Simulation summary

Crystal & Symmetry & lab value & Theory & T$_{c}$ (aniso. Eliashberg) [K] \\
\hline
Y2SCl2 & R-3m & - & anisotropic Eliashberg theory in PBEsol & 1.6 \\
Ba3Pd6In5 & Immm & - & anisotropic Eliashberg theory in PBEsol & 0.5 \\
AlB2-type NbB$_{2}$ & P6/mmm & superconducting temperature 5.2 K (AlB2 type) & anisotropic Eliashberg theory in PBEsol & 9.2 \\
tetragonal YPt$_{7}$Ge$_{2}$ & I4/mmm & - & anisotropic Eliashberg theory in PBEsol & 0.0 \\